Within PBEsol on HSE06 geometries, Zr on Al's site next to Zr on Al's site in wurtzite AlN (P63mc) (charge +1, spin 1/2, about Cs symmetry, nucleus: Al with 4 N at 1.86 to 1.91 Å, 3.11 Å from the atom with the most spin) (remark: the isotropic part lacks core polarization) is found to have an isotropic hyperfine parameter a for ²⁷Al of 2.46 MHz and a b(²⁷Al) = (A∥ − A_iso)/2 of 3.02 MHz.